Simulation summary

1. PbSnSTe (space group #160), I-on-Te substitution, substituted fraction x = 1/7: optB88-vdW computed maximum bandgap in the neighbourhood of the Fermi energy 0.518 eV, computed electronic gap between occupied and empty levels 0.000 eV
2. ordered Hg₀.₅Cd₀.₅Se₀.₅Te₀.₅ (space group #160), neutral Se-on-Te antisite, 28-site supercell, all Δμ = 0 relative to the elemental phases: PET-OMAD-S (machine-learned potential) formation enthalpy -0.3 eV
3. NaIn intermetallic (space group #221), (110)-oriented surface, 8.0 Å thick film: LDA (remark: doubtful: it includes the strain energy of another functional's geometry) surface energy 0.5 J/m2
4. CdPbSSe (space group R3m): GGA-PBEsol formation enthalpy -0.5 eV atom⁻¹